First-principles data

r²SCAN gives Mn at the Σ13 (431)[-111] symmetric tilt grain boundary in bcc Mo (substituting for Mo, 0.99 solute atoms per nm²) (remark: the functionals differ on the solute's moment) a magnetic moment of the Mn solute of 2.71 μB.